{"formula": "EuBiV2O8", "sg": "I-4m2", "xc": "r2SCAN shifted to the HSE06 gap", "onset of direct absorption at 1 per μm [eV]": 2.84, "calculated onset above band gap [eV]": 0.00, "onset of direct absorption at 10 per μm [eV]": 5.92, "direct absorption at 589 nm [per μm]": 0.00, "efficiency of an ideal solar cell 0.5 μm thick by direct absorption [%]": 6.3}
{"formula": "C₁₃H₈Br₃CuN₂O", "sg": "#7", "xc": "r2SCAN+rVV10", "electron effective mass [m_e]": 4.80}
{"formula": "ScMnGa", "sg": "Imma", "xc": "DFT-r2SCAN", "elastic constant (C11) [GPa]": 158, "elastic constant (C12) [GPa]": 37.1, "elastic constant (C13) [GPa]": 46.1, "elastic constant (C22) [GPa]": 167, "elastic constant (C23) [GPa]": 44.3, "elastic constant (C33) [GPa]": 165}
{"formula": "NaTlCl3", "sg": "R3", "xc": "r2SCAN+rVV10", "electron density of states mass [m_e]": 7.7, "effective density of conduction states at 300 K [per cm³]": 5.3e+20, "distance to the next conduction band [eV]": 2.89, "hole mass [m_e]": 3.5, "hole density of states mass [m_e]": 8.7, "effective density of valence states at 300 K [per cm³]": 6.4e+20}
{"formula": "Ca₄AuIn₃", "sg": "#123", "xc": "DFT-r2SCAN", "mean Bader basin volume (Ca) [Å³]": 15.1, "mean Bader basin volume (Au) [Å³]": 36.1, "mean Bader basin volume (In) [Å³]": 39.8}
{"formula": "La₃CBi", "sg": "#62", "xc": "r2SCAN+rVV10", "field gradient Vzz (C) [×10²¹ V/m²]": -1.09, "field gradient's asymmetry (C)": 0.82, "field gradient Vzz (Bi) [×10²¹ V/m²]": -13.5, "field gradient's asymmetry (Bi)": 0.52, "quadrupole coupling size (Bi) [MHz]": 138, "highest NQR line (Bi) [MHz]": 22.5}
{"formula": "Sr₃In₂Ge₃O₁₂", "sg": "#230", "xc": "DFT-r2SCAN", "energy above hull [meV/atom]": 0.0, "cohesive energy [eV/atom]": 5.18, "density [g/cm³]": 5.58}
{"formula": "Rb2NaUF8", "sg": "I-4m2", "xc": "r2SCAN+U", "electron density of states mass [m_e]": 18, "effective density of conduction states at 300 K [per cm³]": 2e+21, "distance to the next conduction band of its spin [eV]": 0.00, "distance to the conduction bottom of the other spin [eV]": 0.74, "hole density of states mass [m_e]": 22, "effective density of valence states at 300 K [per cm³]": 2.5e+21}